Simulation summary

Compound, Space group, Case, Method, Remark, Result
ZnSe, -, "hydrogen–chlorine defect pair (H_i–Cl_Se), charge 0, atom: Cl with 4 Zn at 2.37 to 2.94 Å, part of the defect", PBEsol ΔSCF on r2SCAN geometries, "such values missed their lab check, which had only other elements", Cl 2p core-level binding energy shift relative to substitutional Cl on the Se site in charge state +1 -0.91 eV
zinc-blende ZnS, "F-43m, #216", "hydrogen–chlorine defect pair (H_i–Cl_S), charge 0, atom: Cl with 4 Zn at 2.36 to 2.79 Å, part of the defect", HSE06 ΔSCF on r2SCAN geometries, "such values missed their lab check, which had only other elements", Cl 2p core-level binding energy shift relative to substitutional Cl on the S site in charge state +1 -1.11 eV